Simulation summary

heavily doped CdTe (F-43m) with 1.56% substitution of Cd by In ([In] = 2.3×10²⁰ cm⁻³), ordered doping with neutral centers, lattice parameters constrained to undoped r2SCAN+rVV10 values, excluding spin-orbit coupling by DFT (r2SCAN) (remark: not checked against measurements) -> energy shift on doping of the lowest component of the split conduction band minimum -0.079 eV, unfolded spectral weight of the lowest component of the split conduction band minimum 92 %, E(2nd-lowest split CBM level, doped) − E_CBM(undoped) 0.502 eV, unfolded spectral weight of the second-lowest component of the split conduction band minimum 8 %
WSe2 (2H polytype, P63/mmc) containing 6.7×10²⁰ Cl atoms per cm³ on 2.08% of its Se lattice sites, layered bulk, periodic dopants (q = 0), undoped r2SCAN+rVV10 cell, w/o SOC by HSE06 on r2SCAN+rVV10 geometries (remark: not checked against measurements) -> energy shift on doping of the lowest component of the split conduction band minimum -0.144 eV, unfolded spectral weight of the lowest component of the split conduction band minimum 43 %, E(2nd-lowest split CBM level, doped) − E_CBM(undoped) -0.008 eV, unfolded spectral weight of the second-lowest component of the split conduction band minimum 48 %
3C-SiC (F-43m) with S on 3.12% of the C sites (1.5×10²¹ cm⁻³), periodic array of neutral dopants, at the undoped r2SCAN lattice, no spin-orbit coupling by DFT (r2SCAN) (remark: not checked against measurements) -> energy shift on doping of the lowest component of the split conduction band minimum -0.530 eV, unfolded spectral weight of the lowest component of the split conduction band minimum 33 %, E(2nd-lowest split CBM level, doped) − E_CBM(undoped) -0.010 eV, unfolded spectral weight of the second-lowest component of the split conduction band minimum 66 %
Zn2SnO4 (P4122) with Hf at 3.1×10²¹ cm⁻³ on 12.5% of Zn sites, neutral dopants periodically arranged on sites of symmetry 1 with 6-fold oxygen coordination, undoped lattice constants from r2SCAN, SOC omitted by HSE06 on r2SCAN geometries (remark: not checked against measurements; another form is close in energy, and other methods may prefer it; the conduction band edge is ill-defined) -> energy shift on doping of the lowest component of the split conduction band minimum -1.247 eV, unfolded spectral weight of the lowest component of the split conduction band minimum 60 %, E(2nd-lowest split CBM level, doped) − E_CBM(undoped) 1.118 eV, unfolded spectral weight of the second-lowest component of the split conduction band minimum 33 %
HfS2 (P-3m1) with As on 2.08% of the S sites (6.2×10²⁰ cm⁻³), bulk layered crystal, periodic array of neutral dopants, at the undoped r2SCAN+rVV10 lattice, no spin-orbit coupling by LAK on r2SCAN+rVV10 geometries (remark: not checked against measurements) -> change in energy on doping of the lowest minority-spin level arising from the splitting of the conduction band edge -0.007 eV, spectral weight of the lowest minority-spin CBM-derived level 85 %, dopant-induced shift ΔE of the second-lowest sublevel of the minority-spin conduction-band edge 0.183 eV, minority-spin spectral weight carried by the second-lowest level arising from the splitting of the conduction band minimum (CBM) 9 %
4H-SiC:Mg (P63mc, 1.56% of Si sites, [Mg] = 7.6×10²⁰ cm⁻³), r2SCAN cell dimensions of the dopant-free crystal, periodic neutral dopants, k site 4-fold coordinated by C, local point group 3m, spin-orbit effects excluded by DFT (r2SCAN) (remark: not checked against measurements; another form is close in energy, and other methods may prefer it) -> change in energy on doping of the lowest minority-spin level arising from the splitting of the conduction band edge 0.013 eV, spectral weight of the lowest minority-spin CBM-derived level 65 %, dopant-induced shift ΔE of the second-lowest sublevel of the minority-spin conduction-band edge 0.090 eV, minority-spin spectral weight carried by the second-lowest level arising from the splitting of the conduction band minimum (CBM) 32 %
MoSe2 (2H polytype, P63/mmc) containing 6.7×10²⁰ Hf atoms per cm³ on 4.17% of its Mo lattice sites, layered bulk, periodic dopants (q = 0), undoped r2SCAN+rVV10 cell, w/o SOC by HSE06 on r2SCAN+rVV10 geometries (remark: not checked against measurements; its carriers are neither clearly free nor bound) -> energy shift on doping of the lowest component of the split conduction band minimum -0.016 eV, unfolded spectral weight of the lowest component of the split conduction band minimum 40 %, E(2nd-lowest split CBM level, doped) − E_CBM(undoped) 0.058 eV, unfolded spectral weight of the second-lowest component of the split conduction band minimum 32 %, shift of the third-lowest component of the split CBM relative to the undoped CBM 0.106 eV, share of spectral weight in the third-lowest sublevel of the split CBM 17 %
4H-SiC (P63mc) with Cd on 1.56% of the C sites (7.6×10²⁰ cm⁻³), periodic array of neutral dopants, site beside 4 Si (hexagonal), at the undoped r2SCAN lattice, site symmetry 3m, no spin-orbit coupling by TASK on r2SCAN geometries (remark: not checked against measurements) -> change in energy on doping of the lowest minority-spin level arising from the splitting of the conduction band edge -1.230 eV, spectral weight of the lowest minority-spin CBM-derived level 8 %, dopant-induced shift ΔE of the second-lowest sublevel of the minority-spin conduction-band edge 0.004 eV, minority-spin spectral weight carried by the second-lowest level arising from the splitting of the conduction band minimum (CBM) 20 %, doping-induced shift of the third-lowest level into which the conduction band edge splits, minority spin 0.089 eV, minority-spin spectral weight of the third-lowest split conduction-band-edge level 63 %
Ia-3 In2O3 with 9.5×10²⁰ As atoms/cm³ occupying 3.12% of the In positions, neutral dopants periodically arranged on sites of symmetry 1 with 6-fold oxygen coordination, undoped lattice constants from r2SCAN, SOC omitted by TASK on r2SCAN geometries (remark: not checked against measurements; another form is close in energy, and other methods may prefer it; the conduction band edge is ill-defined) -> energy shift on doping of the lowest component of the split conduction band minimum -1.345 eV, unfolded spectral weight of the lowest component of the split conduction band minimum 21 %, E(2nd-lowest split CBM level, doped) − E_CBM(undoped) 0.278 eV, unfolded spectral weight of the second-lowest component of the split conduction band minimum 76 %
WSe2 (2H polytype, P63/mmc) containing 6.7×10²⁰ Sn atoms per cm³ on 4.17% of its W lattice sites, layered bulk crystal, neutral dopants repeated periodically, lattice constants of the undoped crystal (r2SCAN+rVV10), site symmetry -6m2, SOC excluded by r2SCAN on r2SCAN+rVV10 geometries (remark: not checked against measurements; another form is close in energy, and other methods may prefer it) -> change in energy on doping of the lowest minority-spin level arising from the splitting of the conduction band edge -0.112 eV, spectral weight of the lowest minority-spin CBM-derived level 28 %, dopant-induced shift ΔE of the second-lowest sublevel of the minority-spin conduction-band edge 0.025 eV, minority-spin spectral weight carried by the second-lowest level arising from the splitting of the conduction band minimum (CBM) 34 %, doping-induced shift of the third-lowest level into which the conduction band edge splits, minority spin 0.273 eV, minority-spin spectral weight of the third-lowest split conduction-band-edge level 16 %
Si3Ge:N (P-4m2, [N] = 2.5×10²⁰ cm⁻³, 2.08% of Ge sites), ordered alloy host, neutral dopants in a periodic supercell, lattice fixed at undoped r2SCAN values, Cs site, without spin-orbit coupling by LAK on r2SCAN geometries (remark: not checked against measurements; another form is close in energy, and other methods may prefer it) -> change in energy on doping of the lowest minority-spin level arising from the splitting of the conduction band edge -0.086 eV, spectral weight of the lowest minority-spin CBM-derived level 61 %, dopant-induced shift ΔE of the second-lowest sublevel of the minority-spin conduction-band edge 0.102 eV, minority-spin spectral weight carried by the second-lowest level arising from the splitting of the conduction band minimum (CBM) 32 %
F-43m phase of AlP with O-for-P substitution at 6.25% of the P positions (doping level 1.5×10²¹ cm⁻³), neutral dopant in a 3m configuration, repeated periodically, cell clamped at the dopant-free r2SCAN lattice, SO coupling ignored by DFT (r2SCAN) (remark: not checked against measurements) -> doping-induced shift of the lowest sublevel of the split conduction band edge (majority spin) -0.959 eV, majority-spin spectral weight of the lowest CBM sublevel 11 %, majority-spin energy shift due to doping of the second-lowest-lying level of the split conduction band bottom 0.032 eV, spectral weight of the second-lowest component of the split conduction band edge, spin majority 65 %, doping-induced shift of the third-lowest level into which the conduction band edge splits, majority spin 0.479 eV, spectral weight of the third-lowest level into which the conduction band edge splits, majority spin 17 %
diamond (space group Fd-3m) doped with 1.56 at.% substitutional indium on carbon sites (2.8×10²¹ atoms/cm³), without spin-orbit coupling, periodic arrangement of neutral dopant atoms, undoped bulk r2SCAN cell dimensions by LAK on r2SCAN geometries (remark: not checked against measurements) -> change in energy on doping of the lowest minority-spin level arising from the splitting of the conduction band edge 0.011 eV, spectral weight of the lowest minority-spin CBM-derived level 49 %, dopant-induced shift ΔE of the second-lowest sublevel of the minority-spin conduction-band edge 0.110 eV, minority-spin spectral weight carried by the second-lowest level arising from the splitting of the conduction band minimum (CBM) 38 %
InGaZnO4 (R3m) with As on 11.1% of the Ga sites (1.4×10²¹ cm⁻³), crystal with Ga and Zn in separate layers, periodic array of neutral dopants, at the undoped r2SCAN lattice, site symmetry m, no spin-orbit coupling by DFT (r2SCAN) (remark: not checked against measurements; another form is close in energy, and other methods may prefer it; the conduction band edge is ill-defined) -> energy shift on doping of the lowest component of the split conduction band minimum -0.981 eV, unfolded spectral weight of the lowest component of the split conduction band minimum 47 %, E(2nd-lowest split CBM level, doped) − E_CBM(undoped) 0.651 eV, unfolded spectral weight of the second-lowest component of the split conduction band minimum 52 %
MgZnO2(Pmc21):W_Mg 6.25%, 1.3×10²¹ cm⁻³, ordered alloy host, neutral dopants in a periodic supercell, lattice fixed at undoped r2SCAN values, Cs site, without spin-orbit coupling by DFT (r2SCAN) (remark: not checked against measurements; another form is close in energy, and other methods may prefer it; the conduction band edge is ill-defined) -> doping-induced shift of the lowest sublevel of the split conduction band edge (majority spin) -0.735 eV, majority-spin spectral weight of the lowest CBM sublevel 54 %, majority-spin energy shift due to doping of the second-lowest-lying level of the split conduction band bottom 0.625 eV, spectral weight of the second-lowest component of the split conduction band edge, spin majority 43 %
Si3Ge:Ti (P-4m2, [Ti] = 7.5×10²⁰ cm⁻³, 6.25% of Ge sites), ordered alloy, periodically repeated neutral dopants, lattice constants fixed at the undoped r2SCAN values, no SOC by HSE06 on r2SCAN geometries (remark: not checked against measurements) -> energy shift on doping of the lowest component of the split conduction band minimum -0.079 eV, unfolded spectral weight of the lowest component of the split conduction band minimum 56 %, E(2nd-lowest split CBM level, doped) − E_CBM(undoped) 0.295 eV, unfolded spectral weight of the second-lowest component of the split conduction band minimum 31 %
GaAlAs2:Si (P-4m2, [Si] = 6.8×10²⁰ cm⁻³, 6.25% of Ga sites), ordered alloy, periodically repeated neutral dopants, lattice constants fixed at the undoped r2SCAN values, no SOC by DFT (r2SCAN) (remark: not checked against measurements) -> energy shift on doping of the lowest component of the split conduction band minimum -0.224 eV, unfolded spectral weight of the lowest component of the split conduction band minimum 35 %, E(2nd-lowest split CBM level, doped) − E_CBM(undoped) -0.066 eV, unfolded spectral weight of the second-lowest component of the split conduction band minimum 48 %, shift of the third-lowest component of the split CBM relative to the undoped CBM 0.031 eV, share of spectral weight in the third-lowest sublevel of the split CBM 12 %
MgZnO2(Pmc21):Hf_Zn 6.25%, 1.3×10²¹ cm⁻³, ordered alloy, periodically repeated neutral dopants, lattice constants fixed at the undoped r2SCAN values, no SOC by LAK on r2SCAN geometries (remark: not checked against measurements; the conduction band edge is ill-defined) -> energy shift on doping of the lowest component of the split conduction band minimum -0.448 eV, unfolded spectral weight of the lowest component of the split conduction band minimum 67 %, E(2nd-lowest split CBM level, doped) − E_CBM(undoped) 0.970 eV, unfolded spectral weight of the second-lowest component of the split conduction band minimum 28 %
GaSb (F-43m) with S on 3.12% of the Sb sites (5.5×10²⁰ cm⁻³), periodic array of neutral dopants, at the undoped r2SCAN+rVV10 lattice, no spin-orbit coupling by DFT (r2SCAN) (remark: not checked against measurements) -> energy shift on doping of the lowest component of the split conduction band minimum -0.397 eV, unfolded spectral weight of the lowest component of the split conduction band minimum 51 %, E(2nd-lowest split CBM level, doped) − E_CBM(undoped) 0.097 eV, unfolded spectral weight of the second-lowest component of the split conduction band minimum 43 %
In_Cd-doped wurtzite CdS (P63mc, 6.25% of Cd sites, 1.2×10²¹ cm⁻³), ordered doping with neutral centers, lattice parameters constrained to undoped r2SCAN+rVV10 values, excluding spin-orbit coupling by DFT (r2SCAN) (remark: not checked against measurements) -> energy shift on doping of the lowest component of the split conduction band minimum -0.226 eV, unfolded spectral weight of the lowest component of the split conduction band minimum 91 %, E(2nd-lowest split CBM level, doped) − E_CBM(undoped) 0.920 eV, unfolded spectral weight of the second-lowest component of the split conduction band minimum 8 %
Si-doped γ-InSe (space group R3m), 6.25% Si on the In sublattice, 1.1×10²¹ cm⁻³, bulk, neutral dopants in a periodic supercell, site with 3 Se and 1 In neighbors above the layer midplane (along z), pristine r2SCAN+rVV10 lattice constants, 3m site symmetry, SOC neglected by LAK on r2SCAN+rVV10 geometries (remark: not checked against measurements; another form is close in energy, and other methods may prefer it; its carriers are neither clearly free nor bound; the conduction band edge is ill-defined) -> energy shift on doping of the lowest component of the split conduction band minimum -0.398 eV, unfolded spectral weight of the lowest component of the split conduction band minimum 59 %, E(2nd-lowest split CBM level, doped) − E_CBM(undoped) 0.301 eV, unfolded spectral weight of the second-lowest component of the split conduction band minimum 35 %
Tl-doped 4H-SiC (P6₃mc, 1.3×10²¹ cm⁻³, 2.78% of C sites substituted), periodically repeated neutral dopants, h site coordinated by 4 Si, r2SCAN lattice constants of the pristine host, site symmetry 3m, no SOC by HSE06 on r2SCAN geometries (remark: not checked against measurements; another form is close in energy, and other methods may prefer it) -> change in energy on doping of the lowest minority-spin level arising from the splitting of the conduction band edge -0.005 eV, spectral weight of the lowest minority-spin CBM-derived level 69 %, dopant-induced shift ΔE of the second-lowest sublevel of the minority-spin conduction-band edge 0.155 eV, minority-spin spectral weight carried by the second-lowest level arising from the splitting of the conduction band minimum (CBM) 18 %
MgZnO2(Pmc21):Sn_Zn 12.5%, 2.6×10²¹ cm⁻³, ordered alloy, periodically repeated neutral dopants, lattice constants fixed at the undoped r2SCAN values, no SOC by TASK on r2SCAN geometries (remark: not checked against measurements; the host is distorted throughout the cell; the conduction band edge is ill-defined) -> energy shift on doping of the lowest component of the split conduction band minimum -2.567 eV, unfolded spectral weight of the lowest component of the split conduction band minimum 33 %, E(2nd-lowest split CBM level, doped) − E_CBM(undoped) 0.925 eV, unfolded spectral weight of the second-lowest component of the split conduction band minimum 59 %
Se-doped 4H-SiC (P6₃mc, 3.0×10²¹ cm⁻³, 6.25% of Si sites substituted), ordered neutral k-site dopants, 4 C neighbors, undoped-host lattice (r2SCAN), site sym. m, w/o SOC by LAK on r2SCAN geometries (remark: not checked against measurements; another form is close in energy, and other methods may prefer it; the conduction band edge is ill-defined) -> energy shift on doping of the lowest component of the split conduction band minimum -0.364 eV, unfolded spectral weight of the lowest component of the split conduction band minimum 40 %, E(2nd-lowest split CBM level, doped) − E_CBM(undoped) -0.023 eV, unfolded spectral weight of the second-lowest component of the split conduction band minimum 25 %, shift of the third-lowest component of the split CBM relative to the undoped CBM 0.178 eV, share of spectral weight in the third-lowest sublevel of the split CBM 13 %